We ran r2SCAN on the (110) surface of YGe3 (space group Cmcm) (ending in Y over Ge) and found that its isotropic part of the surface stress tensor (positive for tension) is -0.1 N/m.